First-principles data

When monoclinic YSc4InN6 [Cm] (biaxially strained by +2% in the (100) plane) is calculated with HSE, the computed smallest valence-to-conduction band gap at the same k-point is 1.664 eV.